DFT results

| compound | space group | method | result |
|---|---|---|---|
| hexagonal HfNi$_{2}$Sb | P6$_{3}$/mmc, hexagonal | r2SCAN+rVV10 | bulk modulus 171 GPa |
| triclinic Mo$_{15}$SnCa$_{16}$O$_{48}$ | P-1, triclinic | r2SCAN+U | ρ$_{calc}$ 5.12 g/cm³; decomposition energy (negative if stable) 4 meV/atom |